Computed values

crystal, symmetry, system, theory, remark, result, measured
SnInCuTe4, "I-4, tetragonal", -, HSE06, -, "theoretical direct gap Eg,dir 1.164 eV; hole effective mass (harmonic mean over directions) 0.228 m₀", -
CoNbGe, "Pnma, orthorhombic", "+2.25% strain along the [001] axis, no transverse cell relaxation", r2SCAN, -, density of states within about 0.4 eV of the Fermi energy 0.567 states/eV per atom; strain-induced change in total energy 7.299 meV per atom; σ_uniaxial (tensile > 0) 7.445 GPa, -
HfNi3Si4, Pm, -, HSE06, doubtful: it includes the strain energy of another functional's geometry, enthalpy of formation -0.44 eV/atom, -
Mg4Cd2S3Se3, "P3m1, trigonal", -, EV93, -, theoretical band gap 2.29 eV, -
Zn2SnGeN4, Pmn21, +0.75% biaxial strain in the (010) plane, WC, -, "theoretical direct gap Eg,dir 0.773 eV", -
vacancy-ordered double perovskite PtCs2Cl6, -, +1.6% strain applied along the [110] axis, vdW-DF3-opt1, doubtful, hole effective mass (harmonic mean over directions) 3.079 m₀, -
RuMn7, "I4/mmm, tetragonal", -, r2SCAN, not the ground state; doubtful, density of states within about 0.2 eV of the Fermi energy 1.378 states/eV per atom, -
La2OS2, "P4/nmm, tetragonal", -, vdW-DF-C09, doubtful: the cell is unstable against strain in DFT, single-crystal elastic constant C11 137.5 GPa; single-crystal elastic constant C12 53.93 GPa; single-crystal elastic constant C13 45.30 GPa; single-crystal elastic constant C33 91.94 GPa; single-crystal elastic constant C44 -8.06 GPa, -
TiPt4Cu, F-43m, on the lattice of TiCo4Cu, PBEsol, -, density of states within about 0.2 eV of the Fermi energy 0.527 states/eV per atom; G_Hill 263.4 GPa; E_VRH 719.1 GPa; single-crystal elastic constant C11 1134 GPa; single-crystal elastic constant C12 764.0 GPa; single-crystal elastic constant C44 333.6 GPa, -
AlTa5, "C2/m, monoclinic", at p = 6 GPa, HSE06, -, theoretical band gap 0.00 eV, -
AuSrO2, "C2/m, monoclinic", -1.5% strain applied along the [010] axis, WC, -, strain-induced change in total energy 1.643 meV per atom; σ_uniaxial (tensile > 0) -2.303 GPa, -
Na2MnSnS4, I-4, -, vdW-DF-cx, doubtful: it includes the strain energy of another functional's geometry, enthalpy of formation -0.91 eV/atom, -
TaSnTiSe6, "P3m1, trigonal", -, rVV10, -, density of states within about 0.2 eV of the Fermi energy 0.385 states/eV per atom; G_Hill 21.40 GPa; E_VRH 54.17 GPa; single-crystal elastic constant C11 109.2 GPa; single-crystal elastic constant C12 28.88 GPa; single-crystal elastic constant C13 15.45 GPa, -
Nb3GeO6, "P6322, hexagonal", +1.6% (0001) biaxial strain, r2SCAN, -, unit-cell edge length a 5.167 angstrom; c-axis length 11.71 angstrom; mass density 5.490 g/cm3; nearest-neighbor distance averaged over all atoms 2.135 angstrom; minimum first-shell coordination distance d_min of O 2.106 angstrom; maximum first-shell O–neighbour separation r_max 2.467 angstrom, -
Ge3Se2S, "Amm2, orthorhombic", -, r2SCAN+rVV10, -, atomic volume 23.0 Å3/atom, -
Pt3MnY2Si4, "P-4m2, tetragonal", -, HSE06, -, theoretical band gap 0.00 eV, -
La2Zr2O7, Fd-3m, -1.2% biaxial strain in the (111) plane, SCAN+rVV10, -, "theoretical direct gap Eg,dir 4.500 eV", -
Y2Ni6AlTl3, C2/m, +1% biaxial strain in the (100) plane, PBEsol, -, atomic volume 16.8 Å3/atom, -
Pd4MnY2As3, "P-4m2, tetragonal", -, r2SCAN, -, magnetic moment 0.45 μB/atom, -
Cu4I3Cl, P-43m, -1.5% biaxial strain in the (001) plane, PET-OMAD-S+D3(BJ) (machine-learned potential), -, atomic volume 23.2 Å3/atom, -
CdMnHf2C, "P4/mmm, tetragonal", -, GAM, "doubtful: a missing or small moment may come from starting with too little spin, or none", atomic volume 15.8 Å3/atom, -
BaZrO3, P21/m, -, HSE06, -, theoretical band gap 5.04 eV, "BaZrO3 (cubic perovskite, Pm-3m): band gap = 5.3 eV"
Ni2CoMgB, "P4/mmm, tetragonal", -, LDA, -, atomic volume 10.6 Å3/atom, -
GaCuPtSc, "F-43m, cubic", -, r2SCAN+D3(BJ)-ATM, -, density of states within about 0.2 eV of the Fermi energy 0.436 states/eV per atom; Fermi-surface average of vF 5.979 10⁵ m/s, -